DFT results

HSE06 hybrid DFT predicts that C2Fe2Sr (I4/mmm) has a calculated band gap of 0.00 eV.
HISS predicts that ScInSSe (R3m) has a calculated band gap of 0.71 eV.